Calculated properties

polar o-phase (Pca21) Hf<sub>0.5</sub>Zr<sub>0.5</sub>O<sub>2</sub> (100) film with 6 layers of metal ions and vacuum on both sides, polar axis c, Hf and Zr in alternate planes, 1×2 cell, bare by r2SCAN+rVV10 (remark: this method missed its lab check) -> relaxation of the metal-layer spacing d_1,2 compared with the bulk crystal (first layer on the positive side of the polarization) 1.1 %, relaxation of the metal-layer spacing d_2,3 compared with the bulk crystal (first layer on the positive side of the polarization) 0.8 %, relaxation of the metal-layer spacing d_3,4 compared with the bulk crystal (first layer on the positive side of the polarization) 0.5 %, relaxation of the metal-layer spacing d_4,5 compared with the bulk crystal (first layer on the positive side of the polarization) 0.8 %, relaxation of the metal-layer spacing d_5,6 compared with the bulk crystal (first layer on the positive side of the polarization) 1.5 %
monoclinic P21/c ZrO<sub>2</sub> with 12.5% cation-site Gd doping and 3.12% of O sites vacant for charge compensation, clamped to the polar phase's (111) plane at +2% biaxial strain, in its own lowest orientation, one quasi-random Zr28Gd4O62 cell by r2SCAN+rVV10 (remark: not checked against measurements; 4f levels left out) -> computed band gap (counting any defect levels) 4.01 eV
amorphous Si3N4 with 4.3 NH2 and 4.3 NH per nm², reaction N-H* + Ru(EtCp)2 → N-Ru(EtCp)* + EtCpH (Ru(EtCp)2 = bis(ethylcyclopentadienyl)ruthenium) at a full inhibitor layer of butanal (bound by butanal → C4H8O*; 0.9 per nm²), 1.16 nm² cell, gas at 10 Pa by transition-state theory on r2SCAN+rVV10 (remark: not checked against measurements; its edge-sharing tetrahedra may be unusually reactive; one patch of a glass that a learned potential made; the slab has a lower form; with estimated vibrations) -> activation energy for reaction out of the adsorbed state from the Arrhenius equation at 250 °C 2.45 eV, log10(A / s⁻¹) for the reaction from the adsorbed state at 250 °C 12.9, log10[k(250 °C)/s⁻¹] for the adsorbed precursor state reacting -10.6, log10 of the rate constant of the reverse reaction in s⁻¹ at 250 °C 6.5, Arrhenius activation energy of the gaseous product's desorption step, 250 °C 0.98 eV, log10 of the attempt frequency for desorption of the volatile product in s⁻¹ at 250 °C 18.4
near-interfacial C_i defect in the SiO<sub>2</sub>-on-4H-SiC(1-100) structure, 0.9 Å into the 4H-SiC from interface 1, bonded to 3 C at charge +2, bonded to 3 C + 1 Si at charge -4 by r2SCAN meta-GGA (remark: one site in one model; one charge is only metastable; includes a wider rearrangement of the stack; the defect moves or rebonds away from this site; not converged with the cell's size; an unsure charge correction; the same calculation in HSE06 missed its lab check) -> position of the -3/-4 charge transition level relative to the valence-band maximum of 4H-SiC 2.78 eV